r²SCAN run on Th4CuAg3As4O4 [I-42m, no. 121] finished: E_mix (ref. ThCuAsO and ThAgAsO, both P4/nmm) = 15.50 meV per atom